| Compound | System | Theory | Remark | Result |
|---|---|---|---|---|
| La2Si2O7 in the amorphous state | reaction Si-O + H2 → Si-H + H-O of one molecule with one Si-O bond, encounter complex at a typical 1.61 Å bond, attacked Si 4-fold coordinated by O, leaving O bound to 1 Si and 2 La at 100° and 143° to the bond | r2SCAN+rVV10 | a learned potential made the glass | distance from the attacked Si to the leaving O 1.61 Å; distance from the attacked Si to the molecule's attacking H 2.62 Å; distance from the molecule's attacking H to the transferred H 0.75 Å; distance from the leaving O to the transferred H 2.23 Å |
| Zn2SiO4 in the amorphous state | reaction Si-O + NH3 → Si-NH2 + H-O of one molecule with one Si-O bond, encounter complex at a typical 1.61 Å bond, attacked Si 4-fold coordinated by O, leaving O bound to 1 Si and 2 Zn at 108° and 143° to the bond | r2SCAN+rVV10 | a learned potential made the glass; other bonds change too | distance from the attacked Si to the leaving O 1.62 Å; distance from the attacked Si to the molecule's N 3.14 Å; distance from the molecule's N to the transferred H 1.02 Å; distance from the leaving O to the transferred H 2.33 Å |
| MgSiO3 in the amorphous state | reaction Si-O + HCl → Si-Cl + H-O of one molecule with one Si-O bond, one Si–O site (1.63 Å) chosen for a low transition state, Si attacked and bonded to 4 O, O leaving and bonded to 1 Si and 2 Mg at 113° and 127° to the bond, measured in the product | r2SCAN+rVV10 | a learned potential made the glass; other bonds change too; the molecule falls apart with no barrier; the attacked bond doesn't fully break | distance from the attacked Si to the leaving O 1.74 Å; distance from the attacked Si to the molecule's Cl 2.66 Å; distance from the molecule's Cl to the transferred H 2.31 Å; distance from the leaving O to the transferred H 0.98 Å |
| Na2Si2O5 in the amorphous state | reaction Si-O + HF → Si-F + H-O of one molecule with one Si-O bond, at one 1.57 Å bond picked for a low transition state, with the attacked Si bonded to 4 O, and the leaving O to 1 Si and 3 Na at angles of 94°, 99° and 127° to the bond, with the molecule beside it, before it reacts | r2SCAN+rVV10 | a learned potential made the glass; other bonds change too | distance from the attacked Si to the leaving O 1.57 Å; distance from the attacked Si to the molecule's F 3.20 Å; distance from the molecule's F to the transferred H 1.01 Å; distance from the leaving O to the transferred H 2.81 Å |
| TiSi2O6 in the amorphous state | reaction Si-O + NH3 → Si-NH2 + H-O of one molecule with one Si-O bond, 1.66 Å Si–O bond, the one site taken for a low TS, attacked Si neighbours 4 O, leaving O neighbours 1 Si and 1 Ti, 142° to the bond, FS | r2SCAN+rVV10 | a learned potential made the glass; other bonds change too | distance from the attacked Si to the leaving O 2.90 Å; distance from the attacked Si to the molecule's N 1.73 Å; distance from the molecule's N to the transferred H 2.50 Å; distance from the leaving O to the transferred H 0.99 Å |
| HfSiO4 in the amorphous state | reaction Si-O + H2S → Si-SH + H-O of one molecule with one Si-O bond, in the product state after cleavage of one typical Si–O bond (length 1.62 Å, Si–O–Si angle 138°, Si center bound to 4 O, departing O to 2 Si) | r2SCAN+rVV10 | a learned potential made the glass; other bonds change too | distance from the attacked Si to the leaving O 3.44 Å; distance from the attacked Si to the molecule's S 2.13 Å; distance from the molecule's S to the transferred H 2.02 Å; distance from the leaving O to the transferred H 1.00 Å |
| amorphous Si40O70 (SiOₓ, x = 1.75) | reaction Si-O + HCl → Si-Cl + H-O of one molecule with one Si-O bond, at one 1.62 Å bond picked as typical, with the attacked Si bonded to 3 O and 1 Si, and the leaving O to 2 Si at an angle of 156° to the bond, with the molecule beside it, before it reacts | r2SCAN+rVV10 | the glass is a bond-switching model | distance from the attacked Si to the leaving O 1.62 Å; distance from the attacked Si to the molecule's Cl 3.53 Å; distance from the molecule's Cl to the transferred H 1.28 Å; distance from the leaving O to the transferred H 2.52 Å |
| densified vitreous SiO2 | reaction Si-O + HCl → Si-Cl + H-O of one molecule with one Si-O bond, post-reaction structure for one scissile bond (1.64 Å, chosen for a low TS), attacked Si center bound to 4 O, leaving-group O to 2 Si at 133° to the scissile bond | r2SCAN+rVV10 | the glass is a bond-switching model | distance from the attacked Si to the leaving O 2.89 Å; distance from the attacked Si to the molecule's Cl 2.04 Å; distance from the molecule's Cl to the transferred H 2.66 Å; distance from the leaving O to the transferred H 0.97 Å |
| organosilicate glass (SiCOH) with CH3/Si = 1/3 (Si30C10O55H30 model) | reaction Si-O + HBr → Si-Br + H-O of one molecule with one Si-O bond, at the saddle point for breaking a typical 1.62 Å bond between the Si under attack (4 O neighbors) and the leaving O (2 Si neighbors, bond angle 137°) | r2SCAN+rVV10 | the glass is a bond-switching model; the attacked bond doesn't fully break | distance from the attacked Si to the leaving O 1.98 Å; distance from the attacked Si to the molecule's Br 2.37 Å; distance from the molecule's Br to the transferred H 2.69 Å; distance from the leaving O to the transferred H 0.97 Å |